First-principles data

Mn3CoNi12 (P4/mmm, No. 123) | DFT-r2SCAN | states at the Fermi level per eV per atom of its element (Mn 3d) 0.16 | states at the Fermi level per eV per atom of its element (Co 3d) 1.75 | states at the Fermi level per eV per atom of its element (Ni 3d) 0.53
YPd5In2 (I4/mmm) | DFT-r2SCAN | states at the Fermi level per eV per atom of its element (Y 4d) 0.34 | states at the Fermi level per eV per atom of its element (Pd 4d) 0.16 | states at the Fermi level per eV per atom of its element (In 5s) 0.043 | states at the Fermi level per eV per atom of its element (In 5p) 0.30
Ba2Ag3Ga4Sn (P-4m2) | DFT-r2SCAN | states at the Fermi level per eV per atom of its element (Ba 5d) 0.60 | states at the Fermi level per eV per atom of its element (Ag 4d) 0.072 | states at the Fermi level per eV per atom of its element (Ga 4s) 0.049 | states at the Fermi level per eV per atom of its element (Ga 4p) 0.61 | states at the Fermi level per eV per atom of its element (Sn 5s) 0.043 | states at the Fermi level per eV per atom of its element (Sn 5p) 0.25
IrAl2 (Pnma) | DFT-r2SCAN | states at the Fermi level per eV per atom of its element (Ir 5d) 0.22 | states at the Fermi level per eV per atom of its element (Al 3p) 0.17
Mg2Fe3Sb (R-3m, No. 166) | DFT-r2SCAN | states at the Fermi level per eV per atom of its element (Fe 3d) 0.91 | states at the Fermi level per eV per atom of its element (Sb 5s) 0.045 | states at the Fermi level per eV per atom of its element (Sb 5p) 0.16
HfZr2NbZn8 (R3m, No. 160) | DFT-r2SCAN | states at the Fermi level per eV per atom of its element (Hf 5d) 0.75 | states at the Fermi level per eV per atom of its element (Zr 4d) 0.70 | states at the Fermi level per eV per atom of its element (Nb 4d) 1.24 | states at the Fermi level per eV per atom of its element (Zn 3d) 0.012
LaZn2AsN (Cmcm, No. 63) | DFT-r2SCAN | states at the Fermi level per eV per atom of its element (La 5d) 0.23 | states at the Fermi level per eV per atom of its element (La 4f) 0.051 | states at the Fermi level per eV per atom of its element (Zn 3d) 0.005 | states at the Fermi level per eV per atom of its element (As 4s) 0.020 | states at the Fermi level per eV per atom of its element (As 4p) 0.098 | states at the Fermi level per eV per atom of its element (N 2p) 0.032
HfTiSb (P4/nmm, No. 129) | DFT-r2SCAN | states at the Fermi level per eV per atom of its element (Hf 5d) 0.68 | states at the Fermi level per eV per atom of its element (Ti 3d) 0.99 | states at the Fermi level per eV per atom of its element (Sb 5s) 0.006 | states at the Fermi level per eV per atom of its element (Sb 5p) 0.044